DFT results

According to LDA, the (11-20) surface of FrLuS2 in R-3m (9.9 Å film) has a valence band maximum below the vacuum level of 4.08 eV.
According to PBEsol, pyrite-type SiN2(001) surface (film thickness 11.1 Å) has a valence band maximum below the vacuum level of 5.87 eV.